Computed values

We ran HSE06+D3(BJ) on Cu2SbAsS8 (C2) (on the lattice of Cu2SbPS8) and found that its calculated smallest valence-to-conduction band gap at the same k-point is 1.814 eV.

When half-Heusler YPdSb (ε_biax = -3.6% in the (001) plane) is calculated with HSE06, the calculated smallest valence-to-conduction band gap at the same k-point is 1.197 eV.

We ran HSE06 on Pb5 S6 Zn1 (P3̄m1, trigonal) and found that its calculated bandgap energy is 0.66 eV.

We ran HISS on Ba1 C2 (C2/c, monoclinic) and found that its calculated smallest valence-to-conduction band gap at the same k-point is 3.922 eV.

We ran RS-DDH on H1 K1 (P6₃/mmc, hexagonal) and found that its calculated smallest valence-to-conduction band gap at the same k-point is 6.071 eV.

We ran LDA on Ti4S5Te3 (P3m1) (+1.2% uniaxial strain along [11-20]) and found that its volume is 20.7 Å³/atom.

We ran PBEsol+DMFT on B2 Co3 Ga2 (Cmmm, orthorhombic) and found that its largest paramagnetic-state d-shell local moment at long times is 0.239 μB, its largest instantaneous d-shell moment m_inst is 1.392 μB and its quasiparticle mass enhancement factor m*/mb is 1.373.

When RbIrS2 (R3m) is calculated with PBEsol, the elastic stiffness c13 is 41.41 GPa, the elastic stiffness c33 is 103.3 GPa, the elastic stiffness c44 is 31.85 GPa, the Voigt-Reuss-Hill Poisson ratio ν_VRH is 0.274, the isotropic aggregate VP is 4.389 km s⁻¹ and the transverse acoustic velocity vT in polycrystalline form is 2.448 km s⁻¹.

We ran PBEsol+D3(BJ) on Ga2 In2 N1 Sb3 (P3m1, trigonal) and found that its electronic density of states near the Fermi level (within about 0.2 eV) is 0.187 states/eV per atom.

We ran HSE06 on CdZn3S3Te (P3m1) (+1.5% uniaxial strain along [1-100], other dimensions held) and found that its lowest zone-center optical phonon frequency (negative if imaginary) is 41.01 cm^-1.

When CoCd3O4 (Pmmm) is calculated with HSE06, the net spin moment is 0.00 μB/atom.

When NiAs-type AlP (P63/mmc) (at 2 GPa) is calculated with optB88-vdW, the calculated bandgap energy is 0.00 eV. As measured, AlP (F-43m) at ambient pressure has a band gap of 2.45 eV (300 K, indirect).

When Ru3 Si2 Zn1 (P4/mmm, tetragonal) is calculated with PET-MAD-S 1.6 (machine-learned potential), the K0 is 212 GPa.

When Cu2 Hg1 In2 S5 (Cm, monoclinic) is calculated with HSE06, the formation energy from the elements is -0.55 eV/atom.

When Al4 Ga1 N3 Sb2 (C2, monoclinic) is calculated with mTASK, the electronic density of states near the Fermi level (within about 0.2 eV) is 0.181 states/eV per atom.

We ran PBEsol on Ca1 La1 Zn1 (I4mm, tetragonal) and found that its K0 is 32 GPa.

We ran HSE06 on K4SiGeSb4 (I222) and found that its formation energy from the elements is -0.35 eV/atom.

When Al1 In5 P4 Sb2 (P3m1, trigonal) (uniaxial strain ∥ [11̄00]: +1.5%) is calculated with SevenNet-l3i5 (machine-learned potential), the lowest zone-center optical phonon frequency (negative if imaginary) is 21.62 cm^-1.

We ran optB88-vdW on Sc2Sn (P63/mmc) and found that its formation energy from the elements is -0.58 eV/atom.

When B2 O6 Si1 Sr1 (R3̄, rhombohedral) is calculated with MACE-MPA-0 (machine-learned potential), the K0 is 133 GPa.

When Ge1 Mn2 Se4 (Cmmm, orthorhombic) (keeping the Mn₂SnSe₄ lattice) is calculated with TM, the electronic density of states near the Fermi level (within about 0.2 eV) is 0.281 states/eV per atom and the largest atomic spin magnetic moment is 4.208 μB.

When Ga4 Pt1 Ru2 (I4/mmm, tetragonal) is calculated with rev-vdW-DF2, the calculated bandgap energy is 0.00 eV.

When Au1 Mo1 Ta2 (Fm3̄m, cubic) is calculated with WC, the electronic density of states near the Fermi level (within about 0.2 eV) is 0.708 states/eV per atom and the average Fermi velocity is 4.105 10⁵ m/s.

When Ba2ZnO2Br2 (C2/m) is calculated with r2SCAN+D3(BJ)-ATM (remark: without LO-TO splitting), the highest-frequency Γ mode without LO–TO splitting is 694 cm^-1.